Computed values

HISS+SOC gives CBr4 (I-42m, #121) (at 2 GPa) an average electron effective mass of 0.94 m_0.
r²SCAN+D3(BJ) predicts that Pb4H6Cl10Si4 (P-1, #2) has a cell parameter a of 6.801 Å, a b-axis lattice constant of 9.556 Å, a lattice parameter c of 9.792 Å, a mass per unit volume of 3.511 g/cm3, a mean nearest-neighbour (NN) spacing of 1.935 Å and a minimum distance from Cl to its nearest neighbors of 2.043 Å.
PBEsol predicts that Sc4ZrZn5 (P4/mmm) has a lowest zone-center optical phonon frequency (negative if imaginary) of 68.61 1/cm.
PBEsol predicts that Rb2PdSSe (C2/m, #12) (C2/m order with 50% unlike pairs) has a total-energy difference E − E(ordered Imm2) of -0.847 meV atom⁻¹.
r²SCAN predicts that AgMnF3 (Pm-3m, #221) (on the lattice of AgZnF3) has a net spin moment of 1.0 μ_B/atom.
EAM (force field) predicts that CoCu5 (C2/m, #12) has a G_VRH of 52.84 GPa, an aggregate Young's modulus Y (VRH) of 139.9 GPa, a ν (Hill average) of 0.324, a longitudinal wave velocity of the polycrystalline aggregate of 4.775 km/s, a S-wave velocity of the polycrystalline material of 2.436 km/s and a θD^el of 357.9 K.
HSE06+D3(BJ) predicts that FeSCl7 (P1, #1) has a theoretical VBM–CBM gap of 3.4 eV.
GW (G₀W₀@r²SCAN) predicts that CuCd2GaS4 (Pmn2_1, #31) (remark: doubtful) has an optical extinction coefficient at a wavelength of 589 nm of 0.262.